First-principles data

[harmonic transition-state theory on RPBE//rev-vdW-DF2] reaction Hf(NH3)CpCl* → Hf(NH3)(Cp)* + Cl* on Hf/N-terminated HfN(100): log10 k_fwd (s⁻¹) at 200 °C = 7.9, log10 k_fwd (s⁻¹) at 300 °C = 8.8, log10 k_fwd (s⁻¹) at 400 °C = 9.4